When ScNbNi2Sn2 in R3m is calculated with r2SCAN+rVV10, the formation energy is -0.6 eV/atom.

When Cu2SiSe3 in Cc is calculated with DFT-r2SCAN, the formation energy is -0.4 eV/atom.

We ran r2SCANh on NbRbS5 in P2_1/c and found that its formation energy is -1.0 eV/atom.

When Sn5Se6 in C2/m is calculated with vdW-DF-cx, the formation energy is -0.4 eV/atom.